Calculated properties

Task: estimate the DFT-r2SCAN result for the 12 O atoms (those within 4 Å of the defect) at interstitial H (charge -1; as H on metal; nearest metals Zn at 1.6 Å, Ga at 1.7 Å, Ga at 3.2 Å, Ga at 3.5 Å and Zn at 3.6 Å) in a-InGaZnO (In:Ga:Zn = 2:3:1) (remark: not checked against measurements; a learned potential made the glass; usually not the lowest form at this charge; without the cell's charged background, about 0.2 eV higher per unit of positive charge).
Answer: mean initial-state O 1s core-level shift (CLS) in binding energy vs. the same atoms without the defect -0.09 eV